DFT results

ReGa in #194
functional: phonons alone in PBEsol, at 300 K
mean free path of electrons at 300 K: 5.4 nm

YSbTe in #139
functional: phonons alone in PBEsol, at 300 K
mean free path of electrons at 300 K: 13.6 nm

MoSi2-type Zr2Pd in #139
functional: phonons alone in PBEsol, at 300 K
mean free path of electrons at 300 K: 7.5 nm

Ba3Al2Ge2 in #71
functional: phonons alone in PBEsol, at 300 K
mean free path of electrons at 300 K: 4.3 nm

NaPtH2 in P4/mmm
functional: phonons alone in PBEsol, at 300 K
mean free path of electrons at 300 K: 37.1 nm

LiRuP in #129
functional: phonons alone in PBEsol, at 300 K
mean free path of electrons at 300 K: 10.1 nm

RuGa2 in I4/mmm
functional: phonons alone in PBEsol, at 300 K
mean free path of electrons at 300 K: 28.4 nm

CsCl-type thorium monoselenide
functional: phonons alone in r2SCAN, at 300 K
mean free path of electrons at 300 K: 30.7 nm

SrAlSi2 in #164
functional: phonons alone in PBEsol, at 300 K
mean free path of electrons at 300 K: 7.1 nm

ScNi2GaAl4 in #139
functional: phonons alone in PBEsol, at 300 K
mean free path of electrons at 300 K: 12.0 nm

PdCd in P4/mmm
functional: phonons alone in PBEsol, at 300 K
mean free path of electrons at 300 K: 38.4 nm

NiCuSn2 in P-3m1
functional: phonons alone in PBEsol, at 300 K
mean free path of electrons at 300 K: 15.4 nm

Mo2GaAlB2 in Amm2
functional: phonons alone in PBEsol, at 300 K
mean free path of electrons at 300 K: 11.3 nm

ZrGaAl2 in I4/mmm
functional: phonons alone in PBEsol, at 300 K
mean free path of electrons at 300 K: 14.0 nm

NbZn2Ga in #123
functional: phonons alone in PBEsol, at 300 K
mean free path of electrons at 300 K: 25.2 nm

CaYSi2 in #38
functional: phonons alone in PBEsol, at 300 K
mean free path of electrons at 300 K: 6.2 nm